CaLu₂O₄ in Fd3̄m by HSE06 → computed min. direct gap 5.545 eV
Li₃PSe₄ in Pmn2₁ by HSE06 → computed min. direct gap 3.024 eV
ZrWS₃Te in P3m1 by r2SCAN+rVV10 → DOS near E_F (about ±0.2 eV) 0.452 states/eV per atom
ordered Sn₂.₅Ge₀.₅C₂ in Imm2 by LDA → cell volume per atom 17.1 Å³ per atom
NaBaSeF in P4/nmm by DD-PBE0 → computed band gap E_g 4.57 eV
CsLiSnBr₄Cl₂ in C2 by rSCAN → computed min. direct gap 2.711 eV
ordered Mg₀.₄Zn₀.₆Te in I4̄m2 by r²SCAN → lowest zone-centre optic mode frequency (negative when imaginary) 35.05 cm⁻¹, orientationally averaged electronic relative permittivity ε_r,∞ 6.544, static refractive index n(0) averaged over directions 2.558, Δn (n_e − n_o) -0.037
CaNi in P6₃/mmc by PBEsol → computed band gap E_g 0.00 eV
Ga₂Al₅As₂Sb₅ in R3m, +2.4% [0001] uniaxial strain by PET-OMat-S (machine-learned potential) → cell volume per atom 28.6 Å³ per atom
Ti₂Pt₂GeSn in R3m by PET-OMAD-S (machine-learned potential) (remark: without LO-TO splitting) → highest-frequency Γ mode without LO–TO splitting 291 cm⁻¹
TaNb3 in P4/nmm by HSE06 → heat of formation 0.00 eV per atom
In4Bi3P in P-43m by r²SCAN → calculated density 6.633 g cm⁻³, average nearest-neighbor distance ⟨d_NN⟩ 2.737 Å, lattice parameter a 6.539 Å, average nearest-neighbor distance around P (CN = 4) 2.639 Å, average nearest-neighbor distance around Bi (CN = 4) 2.902 Å